{"compound": "gaseous SbMe2(NiPr2)⁺", "system": "doublet, cation of: (diisopropylamido)dimethylantimony", "method": "ωB97X-D3(BJ)", "remark": "the ion is at best metastable", "center–ligand internuclear distance R(Sb–C) [angstrom]": 2.123, "d(Sb–N) [angstrom]": 2.164, "θ(C–Sb–C) [degrees]": 97, "θ_C-Sb-N [degrees]": 92}